compound & symmetry & system & theory & remark & result \\
\hline
ordered CdS0.8Te0.2 & R3m & - & r²SCAN & - & ΔEf -0.74 eV/atom \\
Ca2MnSeO6 & I4/m & - & r²SCAN & not the ground state & max. Γ phonon freq. (computed cell) 602.1 cm⁻¹; largest local magnetic moment (spin contribution) 2.723 μB \\
ordered Sc0.5In0.25Al0.25N & P4mm & - & PET-MAD-S 1.6 (machine-learned potential) & without LO-TO splitting & highest phonon wavenumber at q = 0 (without LO–TO splitting) 762 cm⁻¹ \\
TiWC & P31m & - & r²SCAN & - & ΔEf -0.55 eV/atom \\
Ru3Zn & P4/mmm & lattice parameters set to Co3Zn values & HSE & - & frequency of the lowest Γ-point optical mode (negative values denote imaginary frequencies) 173.6 cm⁻¹ \\
Sr2Zn3Al & P-6m2 & - & MACE-MPA-0 (machine-learned potential) & without LO-TO splitting & highest phonon wavenumber at q = 0 (without LO–TO splitting) 213 cm⁻¹ \\
RbAg3Mg4Sb4 & I4mm & - & LDA & doubtful: it includes the strain energy of another functional's geometry & energy of mixing ΔE_mix (reference states: RbMgSb and AgMgSb, both in space group P4/nmm) 124.9 meV atom⁻¹ \\
K2PbI4 & C2/m & - & r²SCAN & - & cell volume per atom 44.3 Å^3/atom \\
Zr2CO & R-3m & +1% uniaxial strain along [0001] & OFR2 & - & DOS within ~0.2 eV of EF 0.303 states/eV per atom; mean carrier speed at the Fermi energy 6.513 10⁵ m/s; total energy per atom referenced to zero strain 0.797 meV atom⁻¹; axial stress under uniaxial loading (tensile positive) 2.426 GPa \\
Y2SiSe & I41/amd & - & GGA-PBEsol & - & cell volume per atom 23.6 Å^3/atom \\
BaSrCa2Sb2O & I4mm & (001) plane strained biaxially by -3.6%, remaining dimensions unchanged & HSE & - & computed band-gap energy 1.01 eV \\
YSc3O8 & Cm & - & r²SCAN & - & cell volume per atom 11.1 Å^3/atom \\
SrMgS2O8 & R-3 & (0001) plane strained biaxially by +3% & GGA-PBEsol & - & frequency of the lowest Γ-point optical mode (negative values denote imaginary frequencies) 70.16 cm⁻¹ \\
RuIr3 & Pm-3m & - & r²SCAN & - & DOS within ~0.4 eV of EF 0.892 states/eV per atom; max. Γ phonon freq. (computed cell) 239.8 cm⁻¹ \\
Ga8TeSe7 & P3m1 & +1.5% uniaxial strain along [11-20] & PET-MAD-S 1.6+D3(BJ) (machine-learned potential) & - & total energy per atom referenced to zero strain 1.491 meV atom⁻¹; axial stress under uniaxial loading (tensile positive) 1.237 GPa \\
Cu3Sc3SiSe8 & P-4 & - & r²SCAN & - & cell volume per atom 24.6 Å^3/atom \\
ScZrRuZn & F-43m & - & PBEsol+DMFT & - & largest long-lived d-shell local moment in the paramagnetic state 0.095 μB; largest unscreened (instantaneous) d-shell local moment 1.467 μB; effective mass enhancement 1.044 \\
Ta2BeNb3 & R-3m & - & r2SCAN+rVV10 & doubtful: it includes the strain energy of another functional's geometry & ΔEf 0.18 eV/atom \\
BeCdSeTe & Pmm2 & (100) plane strained biaxially by +0.5% & HSE & - & cell volume per atom 25.5 Å^3/atom \\
ordered Mg0.5Cd0.25Zn0.25Te & P-4m2 & (110) plane strained biaxially by +2% & LDA+U & - & cell volume per atom 31.5 Å^3/atom \\
Ti6W3NiPd2 & Immm & - & GGA-PBEsol & - & longitudinal wave velocity of the polycrystalline aggregate 5.438 km s⁻¹; aggregate shear-wave velocity VS 2.852 km s⁻¹; Debye temperature ΘD from the average sound velocity 386.5 K \\
bismuth tungstate (Bi2WO6) & Aea2 & - & DD-PBE0+SOC & - & computed Eg^dir 3.478 eV \\
ruthenium monosilicide (RuSi) & R-3m & - & SCAN+rVV10 & - & DOS within ~0.4 eV of EF 0.122 states/eV per atom \\
InBAl2Sb4 & I-4 & - & GGA-PBEsol & - & frequency of the lowest Γ-point optical mode (negative values denote imaginary frequencies) 56.94 cm⁻¹ \\